Simulation summary

substitutional As on the Si site at the TiN(111)/4H-SiC(0001) interface, 3.05·10¹⁴ at./cm² by HSE06 hybrid DFT (remark: carriers limit the shift; a lone dopant may differ; an idealized interface; the same calculation in r2SCAN failed its lab check on Si and Ge) -> change in electron barrier height upon doping -1.40 eV
amorphous ZrO2 with a CuSi3 metal gate by r2SCAN with HSE06 band edges (remark: a learned potential made the glass; doubtful) -> p-type barrier height 4.074 eV
CaAu5/SiGe(110) Schottky junction by r2SCAN with HSE06 band edges (remark: this method failed its lab check) -> n-type barrier height 0.80 eV, p-type barrier height 0.24 eV
In0.3125Al0.5625Ga0.125As/InP on InP(001) by HSE06 + spin-orbit coupling -> barrier height for electrons going from In0.3125Al0.5625Ga0.125As to InP -0.315 eV, barrier height for holes going from In0.3125Al0.5625Ga0.125As to InP 0.223 eV, calculated Eg(In0.3125Al0.5625Ga0.125As) 1.477 eV, calculated Eg(InP) 1.384 eV
Pm-3m LaPb3(100) on I41/a BaWO4(001) by r2SCAN+rVV10 -> minimum interfacial distance 2.56 angstrom, interfacial dipole energy 0.74 eV
amorphous ZrO1.45N0.36/1L MoTe2 interface by r2SCAN meta-GGA (remark: a learned potential made the glass; this method failed its lab check) -> insulator mass density ρ 5.311 g/cc, insulator's high-frequency relative permittivity ε∞ 5.245
β-Al1.25Ga0.75O3/β-AlGaO3 heterojunction, pseudomorphic on β-AlGaO3(−201) by a dielectric-dependent hybrid + spin-orbit coupling (remark: this method failed a lab check: barrier for holes) -> barrier height for holes going from β-Al1.25Ga0.75O3 to β-AlGaO3 -0.098 eV
ZrRu2/diamond(111) Schottky junction by r2SCAN with HSE06 band edges (remark: this method failed its lab check) -> n-type barrier height 3.94 eV, p-type barrier height 1.35 eV
tetragonal AlInAs2(100) [zincblende (110)] on cubic GaSb(110) by r2SCAN+rVV10 -> separation work 1.56 J/m2, minimum distance across the interface 2.47 angstrom, dipole at the interface 0.09 eV
Pnma Ca3SiO(110) on R-3m Sr2NBr(0001) by r2SCAN+rVV10 -> separation work 0.64 J/m2, minimum interfacial distance 2.93 angstrom, interfacial dipole energy -0.94 eV
hexagonal NbGe2(0001) on cubic NiSi2(111) by r2SCAN+rVV10 -> separation work 2.31 J/m2, minimum interfacial distance 2.39 angstrom, ΔΦ (NbGe2 relative to NiSi2) -0.32 eV
tetragonal Cu2CdSnTe4(001) on cubic LaP(100) by r2SCAN+rVV10 -> separation work 0.90 J/m2, minimum interfacial distance 2.24 angstrom, interfacial dipole energy 0.66 eV
YGa6 on SiGe(110) by r2SCAN meta-GGA -> areal energy density of the interface 0.30 J/m2
Pca21 HfO2(100) on I41/a CaMoO4(001) by r2SCAN+rVV10 -> separation work 2.18 J/m2, minimum interfacial distance 2.24 angstrom, interfacial dipole energy 0.66 eV
anatase-structured TiO2(001)/Cu(111) interface by r2SCAN+rVV10 (remark: this method failed a lab check: a work of adhesion's change between two substrates) -> ideal work of separation (W_sep) 1.11 J/m2, work of adhesion (lesser of the work of separation and twice the metal surface energy) 1.11 J/m2, Young's contact angle 114 °
amorphous Ta0.7Sm0.3O2.2 on 4H-SiC by dielectric-dependent PBE0 (remark: a learned potential made the glass; 4f levels left out) -> calculated insulator band gap 5.716 eV
cubic SiGe(110) with a tetragonal CdZnTe2(100) [zincblende (110)] overlayer by r2SCAN+rVV10 with HSE06 band edges -> barrier height for holes going from CdZnTe2 to SiGe -0.84 eV, barrier height for electrons going from SiGe to CdZnTe2 -0.32 eV
cubic SrS(100) on hexagonal SrAs(10-10) by r2SCAN+rVV10 -> separation work 0.71 J/m2, minimum interfacial distance 3.06 angstrom, interfacial dipole energy -0.24 eV
Ir(111) on Ga2O3(11−20) (corundum structure) by r2SCAN+rVV10 -> interlayer distance at the interface 2.02 angstrom
P63/mmc La(0001) on Fm-3m PbSe(111) by r2SCAN+rVV10 (remark: this method failed a lab check: work of separation) -> separation work 2.12 J/m2
CdS0.3125Se0.6875/Cd0.375Mg0.625S0.125Se0.875 heterojunction, pseudomorphic on InP(001) by HSE06 + spin-orbit coupling -> barrier height for electrons going from CdS0.3125Se0.6875 to Cd0.375Mg0.625S0.125Se0.875 0.737 eV, barrier height for holes going from CdS0.3125Se0.6875 to Cd0.375Mg0.625S0.125Se0.875 0.385 eV, calculated Eg(CdS0.3125Se0.6875) 1.501 eV, calculated Eg(Cd0.375Mg0.625S0.125Se0.875) 2.622 eV
Ir2Si on Si(111), with segregated In by r2SCAN meta-GGA -> areal energy density of the interface -0.09 J/m2
cubic CdTe(100) with a tetragonal ZnSnSb2(100) overlayer, fit 2 by HSE06 hybrid DFT (remark: not checked against measurements) -> barrier height for holes going from ZnSnSb2 to CdTe 1.07 eV, barrier height for electrons going from CdTe to ZnSnSb2 0.14 eV
1L PdSe2 contacted by Zn(10-10) by r2SCAN+rVV10 -> change in E_vac after adding the 2D layer 0.215 eV
ScSi/InAlAs2(001) Schottky junction by r2SCAN with HSE06 band edges (remark: this method failed a lab check: a barrier's change between two contacts on one III–V crystal; this method failed a lab check: a barrier's change between two nitrides or other such compounds on Si or Ge) -> n-type barrier height 0.27 eV, p-type barrier height 1.09 eV
P63/mmc AuSn(10-11) on P-3m1 Ni2In3(01-11) by r2SCAN+rVV10 -> separation work 2.37 J/m2, minimum interfacial distance 2.61 angstrom, ΔΦ (AuSn relative to Ni2In3) 0.34 eV
GaY on amorphous HfO2 by r2SCAN with HSE06 band edges (remark: a learned potential made the glass; doubtful) -> p-type barrier height 4.526 eV
cubic BaO(100) with a monoclinic As2S3(010) overlayer by r2SCAN+rVV10 with HSE06 band edges -> barrier height for holes going from As2S3 to BaO -0.37 eV, barrier height for electrons going from BaO to As2S3 -0.89 eV
amorphous Ho0.6Al0.4O1.5 on 3C-SiC by r2SCAN with hybrid band edges (remark: a learned potential made the glass; this method failed its lab check; 4f levels left out) -> CBO (Ho0.6Al0.4O1.5 relative to 3C-SiC) 2.908 eV, VBO (barrier for holes) 1.012 eV
ReSi/Si(111) Schottky junction, with interfacial Al by r2SCAN with HSE06 band edges (remark: this method failed its lab check) -> n-type barrier height 0.27 eV, p-type barrier height 0.84 eV
tetragonal Mo3B2(100) on rhombohedral BaNiF6(11-20) by r2SCAN+rVV10 -> minimum interfacial distance 1.96 angstrom, interfacial dipole energy -2.57 eV
F-43m InAs(100) on Fm-3m MgSe(100) by r2SCAN+rVV10 -> separation work 0.39 J/m2, minimum interfacial distance 2.82 angstrom, interfacial dipole energy 0.58 eV